Simulation summary

formula & system & theory & remark & number of mobile holes per impurity atom \\
\hline
silicon-doped InSb (F-43m) with a dopant concentration of 4.5×10²⁰ atoms/cm³ (3.12% of the antimony replaced) & periodic dopant array, charge state q = 0, cell fixed to the undoped r2SCAN+rVV10 lattice, no SOC & r²SCAN & not checked against measurements & 1 \\